DFT results

crystal	space group	system	method	remark	result
Ag2Cu5	R-3m	(0001) surface, 14.8 Å film	DFT (r2SCAN)	-	DOS within ~0.2 eV of EF 0.291 states/eV per atom
Ti2Rh2CoCuAl2	P-4m2	Ga substituting for Al, 1 in 8	DFT (r2SCAN)	-	energy of substitution 0.5 eV
Y4ON	F222	-	optPBE-vdW	doubtful: it includes the strain energy of another functional's geometry	Y2O–Y2N mixing energy (I41/amd endmembers as reference) -12.39 meV atom⁻¹
IrCuZn6	Pmm2	neutral V_Zn (site 2 of 4), 32-atom cell, from the pure elements	DFT (r2SCAN)	-	ΔEf 0.8 eV
Ta3MoW2Al2	I4mm	-	OFR2	-	mean atomic volume 16 Å^3/atom
TiCuSn4	P4/mcc	-	DFT (PBEsol)	-	DOS within ~0.4 eV of EF 0.625 states/eV per atom
Al4NP3	R3m	-	DFT (r2SCAN)	-	lattice parameter a 3.688 Å; c-axis length 36.38 Å
Zr2ScPt3Zn3	Amm2	-	DFT (PBEsol)	-	bulk modulus K 149 GPa